Calculated properties

formula, space group, system, method, result
TiNiIrPt, Pmmm, -, r2SCAN meta-GGA, PDOS(EF) of titanium 3d orbitals per eV per atom of Ti 0.17; PDOS(EF) of nickel 3d orbitals per eV per atom of Ni 0.51; PDOS(EF) of iridium 5d orbitals per eV per atom of Ir 0.36; PDOS(EF) of platinum 5d orbitals per eV per atom of Pt 0.21
BiNi2SnO6, R3, -, r²SCAN+U, Vzz(Bi) 13.3 ×10²¹ V/m²; EFG asymmetry parameter η at the Bi site 0.00; unsigned quadrupole coupling constant (QCC) of Bi 136 MHz; maximum bismuth nuclear quadrupole resonance (NQR) frequency 22.7 MHz; Vzz(Sn) 4.41 ×10²¹ V/m²; EFG asymmetry parameter η at the Sn site 0.00
C12H11Cl3N3Ru, P-1, 99Ru Mössbauer spectrum, r²SCAN+rVV10, Ru Mössbauer shift δ (w.r.t. Ru metal) -0.40 mm/s; eQV_zz(Ru) -1.87 mm/s; Vzz(Ru) -24.2 ×10²¹ V/m²; EFG asymmetry parameter η at the Ru site 0.32
Rb3PaPu2S6, C2/m, -, r²SCAN+rVV10, magnetization M 1.00 μ_B/atom